Computed values

| compound | space group | system | method | film n at 193 nm | extinction coefficient κ of the film at a wavelength of 193 nm |
|---|---|---|---|---|---|
| Ag₃S₄Ta | P4̄3m | gap: HSE06, wavelength: 193, period: 100, width: 30, height: 150 | r2SCAN with the gap of HSE06, with independent particles | 1.94 | 1.05 |
| ilmenite NiO₃Ti | R3̄ | gap: G0W0, wavelength: 193, period: 100, width: 30, height: 150 | r2SCAN+U with the gap of VASP's G0W0@r2SCAN, with independent particles | 2.46 | 0.93 |
| Br₄Ca₃MgTe₂ | R3m | gap: HSE06, wavelength: 193, period: 100, width: 30, height: 150 | r2SCAN+rVV10 with the gap of HSE06, with independent particles | 2.24 | 1.39 |
| Cs₂I₆Sn | Fm3̄m | gap: G0W0, wavelength: 193, period: 100, width: 30, height: 150 | r2SCAN with the gap of G0W0@r2SCAN, with independent particles | 2.27 | 0.59 |
| Co₄Fe₈Se₉Te₃ | Pm | gap: HSE06, wavelength: 193, period: 100, width: 30, height: 150 | r2SCAN with the gap of HSE06, with independent particles | 2.19 | 1.09 |
| HfMg₃N₅Ta | P1̄ | gap: HSE06, wavelength: 193, period: 100, width: 30, height: 150 | r2SCAN with the gap of HSE06, with independent particles | 2.38 | 1.16 |
| Ag₃PS₄ | Pmn2₁ | gap: G0W0, wavelength: 193, period: 100, width: 30, height: 150 | r2SCAN+rVV10 with the gap of G0W0@r2SCAN, with independent particles | 2.30 | 1.35 |
| Cu₃PS₄ | I4̄2m | gap: HSE06, wavelength: 193, period: 100, width: 30, height: 150 | r2SCAN with the gap of HSE06, with independent particles | 2.49 | 1.18 |
| pyrochlore O₇Rh₂Y₂ | - | gap: HSE06, wavelength: 193, period: 100, width: 30, height: 150 | r2SCAN, with independent particles | 1.66 | 1.18 |
| K4Dy3BiS8 | R-3m | gap: own, wavelength: 193, period: 100, width: 30, height: 150 | r2SCAN with the gap of VASP's r2SCAN, with independent particles | 2.18 | 1.24 |
| F₆MgPd | Pn3̄ | gap: HSE06, wavelength: 193, period: 100, width: 30, height: 150 | r2SCAN with the gap of HSE06, with independent particles | 2.28 | 0.81 |
| AlNbO₆Sn | P4₂nm | gap: HSE06, wavelength: 193, period: 100, width: 30, height: 150 | r2SCAN with the gap of HSE06, with independent particles | 1.86 | 1.30 |
| Br₂Y | I4/mmm | gap: HSE06, wavelength: 193, period: 100, width: 30, height: 150 | r2SCAN, with independent particles | 2.86 | 1.23 |
| Ba2Fe4OS5 | P21 | gap: HSE06, wavelength: 193, period: 100, width: 30, height: 135 | r2SCAN with the gap of HSE06, with independent particles | 2.21 | 1.15 |
| FePdS | P2₁/m | gap: HSE06, wavelength: 193, period: 100, width: 30, height: 150 | r2SCAN, with independent particles | 1.96 | 1.37 |
| CrInN₁₁OSn₃Zn₇ | Pmn2₁ | gap: own, wavelength: 193, period: 100, width: 30, height: 150 | r2SCAN with the gap of VASP's r2SCAN, with independent particles | 2.01 | 1.26 |
| ZnIn3SnN5 | P21 | gap: G0W0, wavelength: 193, period: 100, width: 30, height: 150 | r2SCAN+rVV10 with the gap of G0W0@r2SCAN, with independent particles | 2.14 | 1.14 |
| BrGaIMgTe | R3m | gap: HSE06, wavelength: 193, period: 100, width: 30, height: 150 | r2SCAN+rVV10 with the gap of HSE06, with independent particles | 2.24 | 1.57 |
| CrN₁₂Sn₄Zn₇ | Pmn2₁ | gap: HSE06, wavelength: 193, period: 100, width: 30, height: 150 | r2SCAN with the gap of HSE06, with independent particles | 2.21 | 1.27 |
| I₂MgTe₂Zr | P3̄m1 | gap: HSE06, wavelength: 193, period: 100, width: 30, height: 150 | r2SCAN+D4 with the gap of HSE06, with independent particles | 2.38 | 1.36 |
| GeS₂Se₁₂Si₆ | I4̄ | gap: HSE06, wavelength: 193, period: 100, width: 30, height: 150 | r2SCAN with the gap of HSE06, with independent particles | 2.34 | 1.19 |
| Ni2MnS3 | P63/mmc | gap: G0W0, wavelength: 193, period: 100, width: 30, height: 150 | r2SCAN with the gap of VASP's G0W0@r2SCAN, with independent particles | 2.43 | 1.50 |
| BiCu₂O₄ | I4₁/a | gap: HSE06, wavelength: 193, period: 100, width: 30, height: 200 | r2SCAN+U with the gap of HSE06, with independent particles | 2.27 | 1.15 |
| brannerite-type ZnV2O6 | C2/m | gap: HSE06, wavelength: 193, period: 100, width: 30, height: 150 | r2SCAN with the gap of HSE06, with independent particles | 2.07 | 1.24 |
| MoReSi2 | P-6m2 | gap: HSE06, wavelength: 193, period: 100, width: 30, height: 150 | r2SCAN, with independent particles | 2.83 | 2.61 |
| Na₃Se₄ | P1 | gap: HSE06, wavelength: 193, period: 100, width: 30, height: 200 | r2SCAN+rVV10 with the gap of HSE06, with independent particles | 2.19 | 1.12 |
| As₂Cl₂Zn | R3̄m | gap: own, wavelength: 193, period: 100, width: 30, height: 150 | r2SCAN with the gap of VASP's rev-vdW-DF2, with independent particles | 1.82 | 1.72 |
| LaSSbTh | R3m | gap: HSE06, wavelength: 193, period: 100, width: 30, height: 150 | r2SCAN, with independent particles | 2.04 | 1.91 |
| Ca₆O₁₂Pd₃Sr | C2 | gap: own, wavelength: 193, period: 100, width: 30, height: 150 | r2SCAN, with independent particles | 1.45 | 0.74 |
| NaGaSe2 | I-42d | gap: HSE06, wavelength: 193, period: 100, width: 30, height: 150 | r2SCAN with the gap of HSE06, with independent particles | 2.29 | 1.52 |
| NiO₆V₂ | C2/m | gap: G0W0, wavelength: 193, period: 100, width: 30, height: 150 | r2SCAN+U with the gap of VASP's G0W0@r2SCAN, with independent particles | 2.24 | 1.26 |
| chalcopyrite AgGaS2 | I-42d | gap: HSE06, wavelength: 193, period: 100, width: 30, height: 150 | r2SCAN with the gap of HSE06, with independent particles | 2.52 | 1.42 |